Calculations on an Al substitutional on Sn (Al_{Sn}) (4-fold site) in ordered SnSi1.5Ge1.5C in Cm (substitution level 1/6) with PBEsol yield a density of states within about 0.4 eV of the Fermi level of 0.179 states/eV per atom.
Calculations on a Mo substitutional on W (Mo_{W}) in NbWCN in Pmma (x_Mo = 25%) with rSCAN yield a density of states within about 0.4 eV of the Fermi level of 0.234 states/eV per atom.
With optB88-vdW, we obtain for N substituting for Se (next to 3 W) in TaWSe2Te2 in P3m1 (under +2% of biaxial strain in the (0001) plane, 12.5% N) a density of states within about 0.4 eV of the Fermi level of 0.446 states/eV per atom.
With PBE, we obtain for Ag3Zn3Sn2 in Pmm2 a density of states within about 0.4 eV of the Fermi level of 0.302 states/eV per atom.
Calculations on a neutral Ti self-interstitial (Ti_{i}) in TiNbAlC in P-3m1 (cell size N_atoms = 32) with r2SCAN yield a density of states within about 0.4 eV of the Fermi level of 0.417 states/eV per atom.
Calculations on a Bi substitutional on Ti (Bi_{Ti}) in a sheet of titanium diselenide (x_Bi = 25%) with r2SCAN+rVV10 (remark: doubtful) yield a density of states within about 0.4 eV of the Fermi level of 0.331 states/eV per atom.
With LDA, we obtain for B4N2AsP in P1 a density of states within about 0.4 eV of the Fermi level of 0.137 states/eV per atom.
With LDA, we obtain for Ge4Si3C in R3m a density of states within about 0.4 eV of the Fermi level of 0.111 states/eV per atom.